First-principles data

Q: What does GGA-PBE give for Bi<sub>3</sub>Sb<sub>5</sub> (R3m)?
A: The elastic constant C44 is 22.02 GPa, the Poisson's ratio (Hill average) is 0.247, the longitudinal speed of sound in a polycrystal is 2.831 km/s, the transverse speed of sound in a polycrystal is 1.642 km/s and the elastic Debye temperature is 167.6 K.

Task: estimate the GGA-PBEsol result for CdHgSTe (P3m1).
Answer: elastic constant C44 10.89 GPa, Poisson's ratio (Hill average) 0.375, longitudinal speed of sound in a polycrystal 3.130 km/s, transverse speed of sound in a polycrystal 1.398 km/s and elastic Debye temperature 151.6 K

Q: What does PET-MAD-S 1.6 (machine-learned potential) give for LaIr<sub>3</sub>Pb<sub>2</sub> (P6/mmm)?
A: The elastic constant C44 is 49.34 GPa, the Poisson's ratio (Hill average) is 0.306, the longitudinal speed of sound in a polycrystal is 3.939 km/s, the transverse speed of sound in a polycrystal is 2.084 km/s and the elastic Debye temperature is 251.0 K.

Task: estimate the MACE-MPA-0 (machine-learned potential) result for CoAuPb<sub>4</sub> (I422).
Answer: elastic constant C44 10.01 GPa